Within r²SCAN+rVV10, B2NAs (P-6m2) is found to have a density ρ of 3.401 g/cc, a mean nearest-neighbor separation of 1.750 angstrom, a unit-cell edge length a of 3.030 angstrom, a c-axis lattice parameter of 6.787 angstrom and a mean distance d_avg of the 3 nearest atoms from the As site of 1.750 angstrom.